With optB88-vdW//rev-vdW-DF2, we obtain for the reaction Al(CH3CH(CH2)CH3)3* → Al(CH3CH(CH2)CH3)2* + CH3CH(CH2)CH3* on Al-terminated θ-CuAl2(001) (remark: the same calculation in rev-vdW-DF2 missed its lab check; no saddle, as the path falls straight to the products) an energy of the proposed path's top above the adsorbed reactant of 0.19 eV and an energy of the proposed path's top relative to the gas-phase reactant of -1.27 eV.
With ωB97M-V//ωB97X-D3(BJ), we obtain for the unimolecular decomposition LaOCl⁻ → Cl + LaO⁻ in vacuum (remark: not checked against measurements) a dissociation energy at 0 K of 4.91 eV.
Calculations on interstitial O in a-InGaZnO4 cooled at a rate of 3 K ps⁻¹ (at a site where it rests at charge 0 as a peroxide ion, with O bonded to Ga at 1.98 Å, In at 2.39 Å, In at 2.48 Å, and O bonded to Zn at 2.09 Å, Zn at 2.12 Å, Ga at 2.13 Å) with DD-PBE0 (remark: a learned potential made the glass; not checked against measurements, and a related check on crystals missed; one site in one model; includes a lasting rearrangement of the glass) yield a transition level below conduction band (0/-2) of 1.16 eV and a transition level above valence band (0/-2) of 2.43 eV.
With PBE0-D3(BJ)//ωB97X-D3(BJ), we obtain for the product complex of the gas-phase protolysis Rh(CH2CHCH2)3 + (CH3)3CNH2 → Rh((CH3)3CNH)(CH2CHCH2)2 + CH3CHCH2 (singlet) (remark: not checked against measurements) an enthalpy at 298 K relative to the separated reactants of 55.4 kJ/mol.
With PW6B95-D3(BJ)//ωB97X-D3(BJ), we obtain for the product complex for the gas-phase ligand-exchange reaction HfI4 + Si2H6 → HfHI3 + SiH3SiH2I (singlet) (remark: not checked against measurements) an enthalpy at 298 K relative to the separated reactants of 56.4 kJ/mol.
Calculations on the gas-phase dissociative ionization e⁻ + In(allyl)3 → In(allyl)2⁺ + allyl + 2 e⁻ with r2SCAN-D4//ωB97X-D3(BJ) (remark: not checked against measurements) yield a thermochemical threshold energy at 0 K of 7.66 eV.
Calculations on the initial uptake of bis(tert-butylimido)bis(dimethylamido)molybdenum after the inhibitor 3-hexyne (100 Pa; a layer with a one-molecule gap in each cell wherever it stays) on bare Mo(110) vs. amorphous Si3N4 (4.3 nm⁻² NH2, 4.3 nm⁻² NH) (precursor at 10 Pa) with transition-state theory on r2SCAN+rVV10 (no better than guessing on published processes) (remark: this method missed its lab check on sticking probabilities; first steps on ideal surfaces, not a film's selectivity; one patch of a glass that a learned potential made; the slab has a lower form; this approach missed its lab check on selectivity; uptake on Mo(110) is rough) yield a log10 of the uptake rate on Mo(110) over that on Si3N4 (150 °C) of -26.9, a log10 of the uptake rate on Mo(110) over that on Si3N4 (250 °C) of -22.2 and a log10 of the uptake rate on Mo(110) over that on Si3N4 (350 °C) of -19.0.
Calculations on Cu/Rh(111) (single adatom, 1.5% biaxial tensile strain) with PBEsol yield a distance to the nearest Rh atom (at its lowest site) of 2.47 Å, a height above the clean surface's outermost atom (at its lowest site) of 1.89 Å, a Bader charge (at its lowest site) of 0.17 e, a magnitude of its Hirshfeld spin moment (at its lowest site) of 0.00 μB and an energy in the hcp hollow less that in the fcc hollow of 0.023 eV.
With r2SCAN+rVV10, we obtain for MoCl5 adsorbed on a full inhibitor layer of hexanethiol (bound by HexSH → C6H13* + S* + ½ H2; 2.6 per nm²), less one molecule per cell, on bare Mo(110) (1.54 nm² cell) a shortest distance from the molecule's Cl to the surface's Mo of 2.47 Å, a shortest distance from the molecule's Mo to the surface's Mo of 2.53 Å, a height of the precursor's Mo above the undisturbed layer's top heavy atom of -4.1 Å and a net Bader charge of the adsorbed molecule of -1.95 e.
Calculations on a-Ga2O3 containing one V_O with r2SCAN (remark: a learned potential made the glass; not checked against measurements; the RPA puts such levels lower in energy) yield a standard deviation over sites of the transition level (+2/0) of 0.39 eV, a standard deviation over sites of the transition level (+2/0, after any downhill hop at each charge) of 0.29 eV and a standard deviation over sites of the transition level (+2/0, with both charges kept at one site) of 0.35 eV.
With r2SCAN+rVV10 with HSE06 band edges + a hydrogenic model with r2SCAN's band mass, we obtain for interstitial copper (Cu(i)) in rhombohedral germanium(II) telluride (in the growth that favours it most, with chemical potentials relative to the elements of -0.2 eV for Cu) (remark: a lower state may be missing; not checked against measurements) a formation energy with Fermi level at valence band top (charge 0) of 1.66 eV.
With r2SCAN+rVV10, we obtain for (Mg, Nb)-codoped t-ZrO2 (P42/nmc) with dopants on 3.12% and 6.25% of cation sites, respectively (stress-free, one quasi-random Zr29Nb2MgO64 cell) a volume per cation site of 33.45 Å³.
With CCSD(T)//ωB97X-D3(BJ), we obtain for the reaction HNO3(g) + e⁻ → NO3⁺(g, loosely bound complex) + H(g) + 2e⁻ (parent molecule: nitric acid) a thermochemical threshold energy at 0 K of 15.68 eV.
With PBE0-D4//rev-vdW-DF2, we obtain for solid Co(C8H8)(C5H5) (C8H8 has SMILES C1=CC=CC=CC=C1) (molecular crystal, space group P21/c, 4 formula units per primitive cell) (remark: the same calculation in rev-vdW-DF2 missed its lab check on differences between like compounds) a static sublimation energy (no vibrations) of 88.4 kJ/mol, a sublimation enthalpy at 298 K (estimated as the static energy minus 2RT) of 83.5 kJ/mol and a D4 dispersion part of the static sublimation energy of 95.1 kJ/mol.
With r2SCAN + Boltzmann transport, we obtain for Li2PdGa (space group F-43m, #216) (remark: this method missed its lab check) an electron mean free path at 295 K, as ρλ over the phonon-limited resistivity of 9.54 nm and a current-weighted electron mean free path at 295 K of 10.1 nm.
With PBEsol, we obtain for GaN (gallium mononitride) (space group P63mc, #186) (wurtzite structure, in tension along [10-11], other stresses relaxed) (remark: not checked against measurements) an engineering tensile strain at the peak stress of 18.8 %.
With ωB97X-D3(BJ), we obtain for the gas-phase ligand exchange Nb((CH3)3CN)(N(CH3)2)3 + SiH2Cl2 → Nb((CH3)3CN)(N(CH3)2)2Cl + SiH2ClN(CH3)2 an activation entropy at 298 K and 1 bar (from separated reactants, singlet path) of -202.4 J/(mol K) and a zero-point contribution to the activation enthalpy (from separated reactants, singlet path) of 7.8 kJ/mol.
Calculations on the reaction O-H* + MoO2Cl2 → O-MoO2Cl* + HCl on OH- and H-passivated Si(100)-(2×1) with one of each on every dimer and the OH groups lined up on a single side of the row (1.18 nm² cell) with rev-vdW-DF2//r2SCAN+rVV10 (remark: r2SCAN+rVV10 missed its lab check on barriers) yield an activation barrier (from the adsorbed state) of 0.69 eV and a transition-state energy (relative to the separated reactants) of -0.13 eV.
With r2SCAN+rVV10, we obtain for a Si atom (bonded to 2 H and 2 I) of intact adsorbed SiH2I2 on clean Ir(111) surface (coverage 0.98 per nm²) (remark: at best metastable, as a reacted form is lower) a shortest bond length Si-H of 1.48 Å, a longest bond length Si-H of 1.49 Å, a bond length Si-I of 2.48 Å and a height above the adsorbate-free surface's top heavy atom of 3.5 Å.
With r2SCAN+rVV10 on rescaled r2SCAN geometries, we obtain for B bound to the C vacancy in Ti2AlC (space group P63/mmc, #194) (B next to 6 Ti, including the vacancy's formation, B taken from B2H6 with release of H2, removed C referred to the pure element) (remark: not checked against measurements) a solution energy (without zero-point energy) of 1.62 eV and a solution energy (with zero-point energy from r2SCAN) of 1.30 eV.
With ωB97X-D3(BJ), we obtain for gaseous Ru(Me-amd)2(CO)⁺ (doublet, cation of: carbonylbis(N,N'-dimethylacetamidinato)ruthenium) a largest N-Ru-N angle of 168 degrees.
Calculations on the gas-phase dissociation PhEt⁺ → Ph⁺ + C2H5 (parent molecule: ethylbenzene) with ωB97M-V//ωB97X-D3(BJ) (remark: not checked against measurements) yield a dissociation energy at 0 K of 3.86 eV.
Calculations on the gas-phase reaction MoCp(allyl)(CO)2 → MoCp(CO)2 + allyl with a collision-limit estimate on ωB97M-V//PBE0-D3(BJ) (remark: not checked against measurements; a ground state's spin is unsure) yield a log10 of an upper bound on the high-pressure rate constant in s⁻¹ (200 °C) of -16.1, a log10 of an upper bound on the high-pressure rate constant in s⁻¹ (300 °C) of -9.7 and a log10 of an upper bound on the high-pressure rate constant in s⁻¹ (400 °C) of -5.2.
Calculations on gaseous Ru(allyl)2(CO)⁺ (doublet, cation of: bis(allyl)(carbonyl)ruthenium) with ωB97X-D3(BJ) yield a shortest Ru-C distance (center to ligand) of 1.942 Å, a longest Ru-C distance (center to ligand) of 2.249 Å, a C-Ru-allyl angle of 111 degrees and an allyl-Ru-allyl angle of 137 degrees.
Calculations on the gas-phase reaction SnHMe3 → SnMe3 + H with ωB97M(2)//PBE0-D3(BJ) yield a bond dissociation enthalpy at 298 K of 322.4 kJ/mol.
With ωB97M-V//ωB97X-D3(BJ), we obtain for the reaction Si(SiH3)F3(g) + e⁻ → Si(SiH3)F2⁺(g) + F(g) + 2e⁻ (remark: not checked against measurements) a thermochemical threshold energy at 0 K of 14.16 eV.
Calculations on the gas-phase conversion of (C5H5)Ni(allyl) to (C5H5)NiH by AlH3 with release of AlH2(CH2CHCH2) with PBE0-D3(BJ)//ωB97X-D3(BJ) (remark: not checked against measurements) yield a reaction enthalpy at 298 K of 64.1 kJ/mol.
With r2SCAN, we obtain for an Rh atom dissolved interstitially in amorphous Ta40W35Si25 (relaxed from the largest voids, mean over sites) (remark: not checked against measurements; a learned potential made the glass; the glass settled further at some sites) a solution energy (against bulk Rh) of -0.50 eV.
Calculations on an isolated slab with 2 metal-atom layers built from bulk antipolar Pbca ZrO2 in the (100) orientation (indexed on a 10.1 × 5.3 × 5.1 Å cell, bare) with r2SCAN+rVV10 (remark: not checked against measurements; the k-mesh can miss a band edge) yield an electron affinity (from the bulk band edge, mean of both faces) of 2.93 eV.
With HSE06+rVV10 on r2SCAN+rVV10 geometries, we obtain for one K atom on free-standing monolayer h-BN with a 21.8° tilt boundary of pentagons and heptagons, with N-N bonds (where it lands from above, in a periodic sheet of 96 atoms) (remark: the cell has a second, opposite boundary) a highest filled level relative to the vacuum (on the atom's side) of -2.61 eV and a lowest empty level relative to the vacuum (on the atom's side) of -2.02 eV.
Calculations on the (101) surface of Pca2_1 HfO2 (polar axis c, with water at a chemical potential of -1.5 eV from a free molecule's energy at 0 K, lowest termination found, mean of both sides, with H⁺ taken off on the polarization's positive face and H⁺ added on its negative one) with r2SCAN+rVV10 (remark: not checked against measurements) yield a water coverage of 5.5 H2O per nm².
With r2SCAN+rVV10//rev-vdW-DF2, we obtain for the dissociation step *CH3NH2 → *CH3 + *NH2 on the (0001) facet of Co (remark: not checked against measurements) a reaction energy (each species adsorbed separately) of -0.37 eV.